- SrPtGe<sub>3</sub> (space group I4mm), cell and coordinates from the r²SCAN meta-GGA: LAK Fermi velocity averaged over the Fermi surface 8.34 ×10⁵ m/s
- LaCoAl<sub>4</sub> (space group Pmma), r2SCAN-relaxed structure, b < c < a: HSE06 hybrid DFT Fermi velocity averaged over the Fermi surface 4.82 ×10⁵ m/s
- W<sub>2</sub>NiP<sub>3</sub> (space group C2/m), r2SCAN-relaxed structure, b < c < a: LAK Fermi velocity averaged over the Fermi surface 3.73 ×10⁵ m/s
- ZrCuSi (space group Pnma), r2SCAN-optimized geometry with lattice parameters b < a < c: r²SCAN + spin-orbit coupling Fermi velocity averaged over the Fermi surface 3.89 ×10⁵ m/s
- Hf2Co (space group Fd-3m), r2SCAN structure: DFT (PBEsol) Fermi velocity averaged over the Fermi surface 1.85 ×10⁵ m/s
- LuPtGe (space group Pnma), r2SCAN-optimized geometry with lattice parameters b < a < c: r²SCAN + spin-orbit coupling Fermi velocity averaged over the Fermi surface 5.96 ×10⁵ m/s
- ZrTiTe<sub>4</sub> (space group P2/m), r2SCAN-relaxed structure, b < c < a: LAK (remark: without dispersion, so weakly bound layers or chains may lie too far apart) Fermi velocity averaged over the Fermi surface 4.46 ×10⁵ m/s
- ZrPtGa (space group P-62m), cell and coordinates from the r²SCAN meta-GGA: DFT (PBEsol) Fermi velocity averaged over the Fermi surface 5.41 ×10⁵ m/s
- Na2In (space group C2221), r2SCAN structure, axes a < c < b: r2SCAN meta-GGA (remark: its Fermi surface is small, so slight doping could change this greatly) Fermi velocity averaged over the Fermi surface 3.80 ×10⁵ m/s
- FeB-type TiSi, r2SCAN-relaxed structure, b < c < a: LAK Fermi velocity averaged over the Fermi surface 4.05 ×10⁵ m/s
- Ba<sub>3</sub>Ir<sub>4</sub>Ge<sub>16</sub> (space group I4/mmm), cell and coordinates from the r²SCAN meta-GGA: LAK Fermi velocity averaged over the Fermi surface 3.88 ×10⁵ m/s
- ScPtIn (space group P-62m), cell and coordinates from the r²SCAN meta-GGA: r2SCAN meta-GGA Fermi velocity averaged over the Fermi surface 4.40 ×10⁵ m/s